{"compound": "CsScCl₂F₂", "space_group": "#123", "method": "r²SCAN+rVV10 shifted to the HSE06 gap", "long-wavelength refractive index": 1.63, "ε_inf": 2.66, "refractive index at a wavelength of 589 nm": 1.65, "optical birefringence (λ → ∞)": 0.100, "birefringence value (Δn) at λ = 589 nm": 0.112, "Abbe number Vd": 48}
{"compound": "C₁₀H₁₆Ga₂", "space_group": "#14", "method": "r²SCAN with spin–orbit coupling", "hole-band spin splitting [meV]": 0.00, "spin-splitting coefficient αVB [eV Å]": 0.00, "conduction-electron spin splitting [meV]": 0.00, "conduction-band spin-splitting coefficient α [eV Å]": 0.00}